DFT results

an isolated pair of neutral Re and Au atoms, lowest electronic state found, spin-unrestricted by scalar-relativistic r2SCAN -> expectation value of the total spin-squared operator S² at r = 1.6 Å 6.02, expectation value of the total spin-squared operator S² at r = 1.8 Å 6.08, expectation value of the total spin-squared operator S² at r = 2 Å 12.04, expectation value of the total spin-squared operator S² at r = 2.2 Å 12.04, expectation value of the total spin-squared operator S² at r = 2.4 Å 12.03
uncovered (010) face of NiSi in the Pnma axis convention where b is the smallest lattice constant, etch step CF4(g) → CF3 (on 1 Ni) + F (on 1 Si) (CF4 breaking its C-F bond), in-plane supercell area: 1.13 nm2 by r2SCAN+rVV10 (remark: the surface is metastable, as it has a lower form) -> change in zero-point energy from the adsorbed state to the transition state -0.05 eV, ZPE correction to the transition-state energy (vs. separated reactants) -0.04 eV, ZPE correction to the adsorption energy before reaction 0.01 eV, ZPE correction to the reaction energy (separated reactants → product) -0.03 eV
sinoite (Si2N2O), Ge-for-Si substitution, charge -1, spin 1/2, about C1 symmetry, nucleus: O with 1 Si at 1.61 Å and 1 Ge at 1.89 Å, 1.89 Å from the atom with the most spin by DD-PBE0 on HSE06 geometries (remark: this charge is never the stable one) -> ¹⁷O Fermi contact term -159 MHz, electron–nuclear dipolar coupling constant T for ¹⁷O (A∥ = A_iso + 2T) -29.6 MHz, quadrupolar coupling constant χ of oxygen-17 3.87 MHz, atomic spin population (Voronoi partitioning) 0.190 electrons
Si (space group Fd-3m), ordered alloy with antimony at a site fraction x = 1/16 on the silicon sublattice, neutral Si15Sb supercell, space group F-43m, (111)[11-2] shear, all other stress components relaxed by HSE06 on r2SCAN geometries (remark: on a coarse k-mesh that may miss the band edges) -> HOMO–LUMO gap at the maximum r2SCAN stress (zero if the dopant introduces carriers) 0.00 eV
otherwise clean InP(001)-2×4 with mixed dimers, reaction CH3* + H* → CH4(g) (recombinative desorption) at the two atoms of one dimer (In-CH3 and P-H), 2.77 nm² cell by ωB97M-V//r2SCAN+rVV10 (remark: not checked against measurements) -> E_rxn to fully separated products -0.03 eV, energy of reaction to the adsorbed products (desorption not included) -0.17 eV, product desorption energy 0.14 eV
clean tungsten (110) surface, reaction [C2H3O2]* + MoO2Cl2 → Cl* + [C2H3O2]MoO2Cl* at a full inhibitor layer of acetic acid (bound by AcOH → C2H3O2* + ½ H2; 7.4 per nm²), in-plane cell area 1.48 nm², pressure of the gas 10 Pa by transition-state theory on r2SCAN+rVV10 (remark: not checked against measurements; an unconfirmed saddle; the adsorbed precursor is ionized, so this holds only at about one per cell; the product can fall back, so it assumes a further step that takes 1 s; with estimated vibrations) -> lg(r_net / s⁻¹) per site, competing pathways excluded, T = 250 °C -19.7, lg(r_net / s⁻¹) per site, competing pathways excluded, T = 400 °C -18.4, lg(r_net / s⁻¹) per site, competing pathways excluded, T = 550 °C -17.6
a C dangling bond (backed by three Si) with added F near the interface of nitrided SiO2 on the polar faces of 4H-SiC, 1.0 Å into the 4H-SiC from interface 2, the C face, (000-1), of 4H-SiC against nitrided SiO2 by DFT (r2SCAN) (remark: one site in one model; the site was built around H, so may be tight; a lower structure may be missing; not checked against measurements) -> energy required to remove the F atom to a free neutral atom at fixed defect charge 0 3.67 eV, BE vs. free F atom (EF at 4H-SiC VB edge, positive = bound) 3.67 eV, binding energy with respect to free atomic fluorine for a mid-gap Fermi level in 4H-SiC (positive means favourable) 3.67 eV, fluorine binding energy referenced to the isolated atom in the n-type limit (Fermi energy at the CBM of 4H-SiC, positive if favorable) 2.40 eV
cubic C (space group Fd-3m), [111] tensile test at a constant confining pressure of 4 GPa, other stresses relaxed, stress and strain measured from the hydrostatically compressed state by DFT (r2SCAN) (remark: on a k-mesh that may miss the band edges) -> calculated band gap at 0% tensile strain 4.38 eV, calculated band gap at 1% tensile strain 4.35 eV, calculated band gap at 2.5% tensile strain 4.30 eV, calculated band gap at 5% tensile strain 4.18 eV, calculated band gap at 7.5% tensile strain 3.66 eV, calculated band gap at 10% tensile strain 2.62 eV
Ru(CH2)_ads on ruthenium (0001) by RPBE//rev-vdW-DF2 (remark: the same calculation in rev-vdW-DF2 missed its lab check) -> E_form (ref. Ru(s), CH4(g), H2(g)) 2.24 eV
amorphous SiO2 surface with an OH density of 4.1 nm⁻², reaction [C2H3O2]* + Ru(EtCp)2 → EtCp* + [C2H3O2]Ru(EtCp) (Ru(EtCp)2 = bis(ethylcyclopentadienyl)ruthenium) at a full inhibitor layer of acetic acid (bound by AcOH + OH* → C2H3O2* + H2O; 3.4 per nm²), less one molecule per cell,, in-plane cell area 1.45 nm², pressure of the gas 10 Pa by transition-state theory on r2SCAN+rVV10 (remark: not checked against measurements; from a constrained structure, not a true saddle; one patch of a glass that a learned potential made; the slab has a lower form; with estimated vibrations) -> lg(r_net / s⁻¹) per site, competing pathways excluded, T = 150 °C -30.9, lg(r_net / s⁻¹) per site, competing pathways excluded, T = 250 °C -25.6, lg(r_net / s⁻¹) per site, competing pathways excluded, T = 350 °C -22.0
Si3Ge (P-4m2) containing 1.5×10²¹ N atoms/cm³ in place of 4.17% of the Si atoms, ordered alloy, periodic array of neutral dopants, site beside 4 Si, at the undoped r2SCAN lattice, site symmetry m, no spin-orbit coupling by LAK on r2SCAN geometries (remark: not checked against measurements; another form is close in energy, and other methods may prefer it) -> ΔEV on doping (host-core aligned) -0.046 eV, spectral weight retained by the valence band edge 82 %, N contribution to the valence band maximum 3.2 %, minority-minus-majority spin splitting of the valence band maximum (VBM) -0.041 eV, doping-induced conduction band edge shift (aligned at the host cores) 0.015 eV, Bloch character retained by the conduction band edge 93 %
a single Mo adatom on Cu(100) with Ti in a quarter of its top layer by transition-state theory on RPBE (remark: not checked against measurements; the adatom is metastable, as it's lower once it enters or rearranges the surface; the added element's arrangement is assumed; the prefactor is assumed, and may be tenfold off) -> single-path rate of place exchange between adatom and surface atom at 25 °C 8.9e+10 s⁻¹, single-path rate of place exchange between adatom and surface atom at 100 °C 2.6e+11 s⁻¹
wurtzite Zn0.67Mg0.33O with 4.17% of the anions replaced by S, fully relaxed, single Zn32Mg16O46S2 SQS by DFT (LDA) (remark: not checked against measurements) -> a-axis length 3.227 Å, cell length c 5.153 Å
the aqueous cleavage of the Ti-N bond of Ti(OH)3-NHTi(OH)3 (a cluster model of the oxidised surface of a nitride of Ti) by acid hydrolysis with H3O⁺, 3 further explicit waters, etchant at 1 mol/L, hydrolysis by ωB97M-V/SMD//B3LYP-D4 (remark: this method missed its lab check; the metal has fewer neighbors than in many solids, so may react far more easily than its film; the metal may hold too few waters; ωB97M-V's barriers on metals are below measured ones; forms with a further bridge, which can be much lower, were left out) -> activation free energy at 25 °C (largest rise from the reactants or any earlier minimum) 24.3 kJ mol⁻¹, log10 of the Eyring rate constant per bond (s⁻¹) at 25 °C and 1 M etchant 8.5
dissociative electron ionisation of isolated AlH(NH2)2 (products: AlH(NH2), NH2⁺, 2 e⁻) by B2GP-PLYP-D3(BJ)//ωB97X-D3(BJ) (remark: not checked against measurements) -> 0 K thermochemical limit for the reaction 15.65 eV
AlH2I(a) → AlH2(a) + I(a) on RhAl(110)-Al/Rh by harmonic transition-state theory on optB88-vdW//rev-vdW-DF2 (remark: the same calculation in rev-vdW-DF2 missed its lab check on barriers; a bond is so stretched that an adsorbate may be little more than its pieces; the barrier may be far too high, as the path may not begin at the reactant's lowest pose; the saddle is mainly another motion than the bond's breaking) -> log10 k_fwd (s⁻¹) at 200 °C 6.3, log10 k_fwd (s⁻¹) at 300 °C 7.3, log10 k_fwd (s⁻¹) at 400 °C 8.0
amorphous In-Ga oxide (In:Ga = 1:1), O atom (bonded to 1 In and 2 Ga at 1.81 to 2.22 Å), defect-free, quenched sample 4 by DFT (r2SCAN) (remark: such values missed their lab check; a learned potential made the glass) -> ¹⁷O QCC (C_Q) 5.95 MHz, EFG asymmetry parameter η 0.43
gas-phase reaction [GaH2(NH2)]2 → 2 GaH2(NH2) by CCSD(T)//PBE0-D3(BJ) (remark: not checked against measurements) -> dissociation enthalpy at 298 K 192.7 kJ mol⁻¹
single F-for-O substitution in an amorphous oxide with cation composition In:Ga:Zn = 3:2:1, at an O site with original Ga–O bonds of 1.85 and 1.97 Å and In–O bonds of 2.25 and 2.63 Å by DFT (r2SCAN) (remark: a learned potential made the glass; not checked against measurements; one site in one model; in a larger cell the conduction band may take its electrons) -> (-1/+1) transition level below the conduction band -0.78 eV
interstitial H near the SiO2/Si0.75Ge0.25(001) interface, with the Si0.75Ge0.25 strained to Si, 1.9 Å from interface 2 in a-SiO2, bonded to 1 O for q = +1 and to 1 Si for q = -1 by hybrid DFT (HSE06) (remark: one site in one model; a lower state of another sort isn't counted; its depth differs with its charge; this method missed its lab check) -> thermodynamic charge-state transition energy (+1/-1) from the valence band top of Si0.75Ge0.25 0.62 eV, conduction band minimum of Si0.75Ge0.25 minus the (+1/-1) charge transition level 0.29 eV, thermodynamic charge-state transition energy (+1/-1) measured from the valence band top of amorphous SiO2 4.90 eV, CTL (+1/-1) depth below the a-SiO2 CBM 2.58 eV
amorphous InGaZnO4 (cooled at 270 K/ps), O atom (bonded to 3 Ga; 2.60 Å from the defect) at interstitial H (charge -1; as a hydroxyl; nearest metals Ga at 2.5 Å, Ga at 2.6 Å, Zn at 2.6 Å, Ga at 2.8 Å and Zn at 2.9 Å) by DFT (r2SCAN) (remark: not checked against measurements; a learned potential made the glass; it may ionize in a larger cell; metals trap two of the electrons, and in HSE06 such forms are almost never as stable as charge +1; without the cell's charged background, about 0.2 eV higher per unit of positive charge; with the core hole its sign may differ) -> initial-state ΔBE(O 1s) vs. the O mean in the defect-free film 0.47 eV, O 1s BE shift (initial state only, same atom, defective minus pristine) 0.18 eV
defect pyrochlore PbTiO3, stress-free, space group Cc by HSE06 on r2SCAN+rVV10 geometries (remark: not checked against measurements; the defect-pyrochlore cell's phonons weren't tested) -> calculated band gap 3.6 eV
tetragonal TiBaO3 (space group P4mm), Sb-for-Ti substitution by hybrid DFT (HSE06) (remark: the perfect host is probably unstable at 0 K; a charge may not be stable; this method missed its lab check) -> q_min (lowest stable charge state) -1 e
SrPd2Sb2 (space group P4/nmm), r2SCAN structure by HSE06 + Boltzmann transport with a constant mean free path (remark: the same calculation in r2SCAN missed its lab check; so anisotropic that a polycrystal's value can lie far from the mean) -> ordinary RH (B ∥ a, B → 0, 295 K) 1.95 ×10⁻¹⁰ m³/C, low-field ordinary Hall coefficient RH at 295 K for B ∥ c -1.92 ×10⁻¹⁰ m³/C, ordinary Hall coefficient R0 in the weak-field limit at 295 K, averaged over directions (negative for electron-like carriers) 0.662 ×10⁻¹⁰ m³/C